Q: What does HSE06 give for Sc3N2 (R-3m)?
A: The calculated bandgap is 0.00 eV.

Q: What does PET-OMat-S (machine-learned potential) give for As₂MgNa₂Zn (P4̄m2)?
A: The shear modulus (VRH average) is 16.40 GPa, the Young's modulus (Voigt–Reuss–Hill average) is 43.30 GPa, the elastic stiffness c11 is 66.37 GPa, the elastic stiffness c12 is 33.96 GPa, the elastic stiffness c13 is 19.71 GPa and the elastic stiffness c33 is 81.73 GPa.

Q: What does r²SCAN give for Zr3SiSe (Cmcm)?
A: The unit-cell parameter a is 3.669 Å, the cell parameter along the b axis is 12.44 Å, the c lattice constant is 9.112 Å, the density ρ is 6.079 g/cm3, the mean NN distance is 2.633 Å and the shortest Zr–neighbor distance in the first coordination shell is 2.522 Å.

Task: estimate the GAM result for Al₂CaMgZn₂ (P3̄m1) (remark: doubtful: it relaxed to a cell whose proportions differ from the given one's by over 8%).
Answer: E_f 0.13 eV/atom

Task: estimate the PBEsol result for ScTlZr₄ (Cmmm).
Answer: bulk elastic modulus 88 GPa

Q: What does r²SCAN give for BrClI₂KRb (P1)?
A: The maximum zone-centre vibrational frequency of the computational cell is 185.1 cm⁻¹ and the mixing energy relative to Rb₂I₂BrCl and K₂I₂BrCl in the Cm structure is 3.313 meV atom⁻¹.

Task: estimate the PBEsol result for AlHS (P6̄m2).
Answer: electronic density of states near the Fermi level (within about 0.2 eV) 0.165 states/eV per atom and mean carrier speed at the Fermi energy 7.670 10⁵ m/s

Task: estimate the PET-OMat-S (machine-learned potential) result for Ge₃Y₄Zn (P4/mmm).
Answer: elastic stiffness c44 11.76 GPa, νH 0.403, polycrystalline longitudinal sound velocity 3.787 km s⁻¹, polycrystalline transverse sound velocity 1.527 km s⁻¹ and elastic Debye temperature θD 181.8 K

Task: estimate the PET-OMAD-S (machine-learned potential) result for LuO₄W (P2/c) (remark: without LO-TO splitting).
Answer: maximum zone-center phonon frequency (no LO-TO splitting) 757 cm⁻¹

Task: estimate the SOGGA result for InS₂Y (R3̄m).
Answer: min. optical phonon freq. at Γ (imag. as negative) 51.41 cm⁻¹

Task: estimate the r²SCAN result for AgCaLaPd (F4̄3m).
Answer: calculated bandgap 0.00 eV

Task: estimate the HLE16 result for GaLiPtZr (F4̄3m).
Answer: double refraction (ne − no) 0.000

Task: estimate the HSE06 result for Ga₂InTi₃ (P4/mmm).
Answer: calculated bandgap 0.00 eV

Task: estimate the r2SCAN+D4 result for AuBrS₂ (C222₁) (remark: without LO-TO splitting).
Answer: maximum zone-center phonon frequency (no LO-TO splitting) 640 cm⁻¹

Q: What does LDA give for Au3NbTe4 (P-43m)?
A: The double refraction (ne − no) is 0.000.

Task: estimate the HSE06 result for As₂Cr₃O₂Sr₂ (I4̄m2) (at 4 GPa).
Answer: magnetic moment 0.34 μB/atom

Q: What does PBEsol give for Ca2CdO3 (P-3m1) (on the lattice of Ca2MgO3)?
A: The εs is 12.8.

Q: What does HLE16 give for Al₃AsSb₂ (I4̄m2) (-1.2% biaxial strain in the (001) plane)?
A: The calculated bandgap is 1.35 eV.

Task: estimate the HSE06 result for Al₃AsPSb (Cm) (+6.75% shear strain between [010] and [001]).
Answer: min. optical phonon freq. at Γ (imag. as negative) 54.14 cm⁻¹

Q: What does PET-OMat-S (machine-learned potential) give for CaRh₂Y (P4/mmm)?
A: The bulk elastic modulus is 79 GPa.

Task: estimate the HSE06 result for Ba₄O₈SiSn (Pm).
Answer: avg. distance from Si to its 4 NNs 1.647 Å and avg. distance from Sn to its 4 NNs 1.941 Å

Q: What does PBEsol give for Ba2SH2 (P-3m1) (at 6 GPa)?
A: The calculated smallest valence-to-conduction band gap at the same k-point is 1.868 eV.

Q: What does r2SCAN+D3(BJ) give for Al2HfO5 (Cmcm)?
A: The εs is 40.7.

Task: estimate the HISS result for As₂Si₂TaTi (P4mm) (on the lattice of TaVSi2As2).
Answer: electronic density of states near the Fermi level (within about 0.2 eV) 0.211 states/eV per atom